We ran transition-state theory on optB88-vdW//r2SCAN+rVV10 on the reaction HfCl4 → HfCl3* + Cl* at a full inhibitor layer of butanethiol (bound by BuSH → C4H9S* + ½ H2; 5.0 per nm²), less one molecule per cell, on O-precovered Mo(110) (θ = 0.5 ML, threefold hollows, 2×1 structure) (lateral cell area 1.82 nm², under 10 Pa of gas) (remark: not checked against measurements; from a constrained structure, not a true saddle; the inhibitors move aside, over an unknown barrier; the reference layer relaxed to a lower form; the top may be a constrained point on the way into the layer; with estimated vibrations) and found that its log10 of the first-order rate constant for reaction of the adsorbed species, in s⁻¹, at 250 °C is 10.8. When the reaction Ru(tmm)(CO)3 → Ru(tmm)(CO)2* + CO* (Ru(tmm)(CO)3 = tricarbonyl(trimethylenemethane)ruthenium) at a full inhibitor layer of butylsilane (bound by SiH3(nBu) → SiC4H11* + ½ H2; 5.6 per nm²), less one molecule per cell, on clean TiN (100) facet (A = 1.78 nm² per cell) is calculated with rev-vdW-DF2//r2SCAN+rVV10 (remark: not checked against measurements), the ΔE_rxn (separated reactants → adsorbed products) is 1.32 eV. When the reaction SiMe2(nOct)(NMe2) → SiMe2(nOct)* + NMe2* (SiMe2(nOct)(NMe2) = (dimethylamino)dimethyl(octyl)silane) on a-HfO₂ with a surface OH coverage of 6.7 per nm² (lateral cell area 2.39 nm², under 10 Pa of gas) is calculated with transition-state theory on optB88-vdW//r2SCAN+rVV10 (remark: r2SCAN+rVV10 missed its lab check on sticking probabilities; includes a rearrangement of the surface; one patch of a glass that a learned potential made; other bonds change too; the product can fall back, so it assumes a further step that takes 1 s; with estimated vibrations), the log10 of the net rate per site in s⁻¹ at 150 °C, ignoring competing reactions is -13.3, the log10 of the net rate per site in s⁻¹ at 250 °C, ignoring competing reactions is -11.3, the log10 of the net rate per site in s⁻¹ at 350 °C, ignoring competing reactions is -10.3 and the log10 of the net rate per site in s⁻¹ at 450 °C, ignoring competing reactions is -11.3. We ran transition-state theory on ωB97M-V//r2SCAN+rVV10 on the reaction O-H* + HfCp(NMe2)3 → O-Hf(NMe2)3* + CpH (HfCp(NMe2)3 = (cyclopentadienyl)tris(dimethylamido)hafnium) on 4H-SiC(0001), with one OH on each top Si atom (0.98 nm² cell, gas at 10 Pa) (remark: r2SCAN+rVV10 missed its lab check on sticking probabilities; on the hexagonally stacked one of this polytype's two terraces; other bonds change too; the saddle may be that of another motion; with estimated vibrations) and found that its log10 of the net rate per site in s⁻¹ at 150 °C, ignoring competing reactions is -19.5, its log10 of the net rate per site in s⁻¹ at 250 °C, ignoring competing reactions is -16.5, its log10 of the net rate per site in s⁻¹ at 350 °C, ignoring competing reactions is -14.5 and its log10 of the net rate per site in s⁻¹ at 450 °C, ignoring competing reactions is -13.0.